Simulation summary

Crystal  Space group  Case  Functional  Result
monoclinic HfO2  P2_1/c  N–Mg defect pair (N_O–Mg_Hf), charge 0, spin 1/2, on the O site with 3 Hf at a mean 2.08 Å, about C1 symmetry, nucleus: Hf with 6 O at 2.04 to 2.27 Å and 1 N at 2.24 Å, 2.24 Å from the atom with the most spin  r2SCAN on HSE06 geometries  net spin on the atom (in its Voronoi cell) -0.004 electrons
β-Ga2O3  C2/m  Be–Be defect pair (Be_Ga–Be_Ga), charge -1, spin 1/2, on the Ga site with 4 O at a mean 1.84 Å and the Ga site with 4 O at a mean 1.84 Å, about Cs symmetry, nucleus: Be with 4 O at 1.64 to 1.81 Å, part of the defect, 1.81 Å from the atom with the most spin, mean of 2 alike  hybrid DFT (HSE06)  net p spin on the atom (in its PAW sphere) -0.007 electrons